DFT results

Ge5SiN8 in I-4, neutral O interstitial, 28-atom cell, from the pure elements
functional: r2SCAN
formation enthalpy: 1.25 eV

trigonal Cd3S2Te in #156, neutral Te vacancy defect (VTe), biaxially strained by -3% in the (0001) plane (ordered-cell indices), supercell of 24 atoms, chemical potentials of the pure elements
functional: LDA
formation enthalpy: 1.16 eV

trigonal ordered MgS0.5Se0.25Te0.25 in #156, neutral interstitial F atom (F_i), 32-atom simulation cell, with respect to the elemental phases
functional: PBE
formation enthalpy: -3.53 eV

orthorhombic Sc4AlInN6 in #65, neutral N vacancy defect (VN) (site 2 of 4), 24-atom simulation cell, with respect to the elemental phases
functional: LAK
remark: doubtful: it includes the strain energy of another functional's geometry
formation enthalpy: 2.48 eV

orthorhombic Si4CGe3 in #38, neutral Ge vacancy defect (VGe) (site 2 of 2), 32-atom simulation cell, with respect to the elemental phases
functional: PBEsol
remark: doubtful
formation enthalpy: 0.55 eV

NiCo2S4 in I41/amd, neutral S-on-Co antisite, 28-atom cell, from the pure elements
functional: PBEsol
formation enthalpy: 2.44 eV

tetragonal ordered HfSn0.25Ge0.25Si0.5O4 in #115, neutral O vacancy defect (VO) (site 2 of 4), 24-atom simulation cell, with respect to the elemental phases
functional: RPBE
remark: doubtful: it includes the strain energy of another functional's geometry
formation enthalpy: 2.49 eV

Ga4C3 in R-3m, neutral C interstitial, 28-atom cell, C-rich
functional: PBE+D3(BJ)
remark: doubtful: it includes the strain energy of another functional's geometry
formation enthalpy: 4.25 eV

orthorhombic ordered Zr0.25Ti0.75Si2 in #38, neutral Ti-on-Si antisite defect (TiSi) (next to 4 Si, 2 Ti and 2 Zr), 36-atom simulation cell, with respect to the elemental phases
functional: PBEsol
formation enthalpy: 1.39 eV

HfTiS2Se2 in P-3m1, neutral Ti interstitial, 24-atom cell, from the pure elements
functional: SevenNet-0 (machine-learned potential)
remark: doubtful: it includes the strain energy of another functional's geometry
formation enthalpy: -2.33 eV

VO2(R), neutral interstitial B atom (B_i), supercell of 24 atoms, under vanadium-rich conditions
functional: PBE
remark: doubtful: it includes the strain energy of another functional's geometry
formation enthalpy: -1.69 eV

Ga3V3N8 in Pm, neutral V vacancy (site 1 of 3), 28-atom cell, from the pure elements
functional: PET-OMat-S+D3(BJ) (machine-learned potential)
formation enthalpy: 7.81 eV